Calculated properties

Task: estimate the MACE-MPA-0 (machine-learned potential) result for Co8W (space group I4/mmm).
Answer: atomic volume 11.2 Å³ per atom